Simulation summary

Calculations on the initial uptake of MoCl5 after the inhibitor benzaldehyde (100 Pa; a layer with a one-molecule gap in each cell wherever it stays) on bare W(110) versus amorphous Si3N4 with 4.3 NH2 and 4.3 NH per nm² (precursor supplied at 10 Pa) with transition-state theory on rev-vdW-DF2//r²SCAN+rVV10 (no better than guessing on published processes) (remark: this method missed its lab check on sticking probabilities; first steps on ideal surfaces, not a film's selectivity; one patch of a glass that a learned potential made; the slab has a lower form; this approach missed its lab check on selectivity; uptake on Si3N4 may be too high; uptake on W(110) may be too high) yield a log10 of the relative uptake rate on W(110) versus Si3N4 at 250 °C of 0.0 and a log10 of the relative uptake rate on W(110) versus Si3N4 at 400 °C of 0.5.